crystal; system; theory; nearest-neighbor O-Cu distance (shortest) [Å]; Bader charge on the oxygen solute [e]; oxygen solute atomic volume from Voronoi tessellation [Å³]
fcc Cu asymmetric Σ75 grain boundary (3 -4 0)/(2 -11 10) (52.2°) with interstitial O; number 31 of 96 candidate sites, most stable first, ranked by a machine-learned force field, solute areal density 1.04 nm⁻²; r²SCAN; 1.99; -1.11; 8.8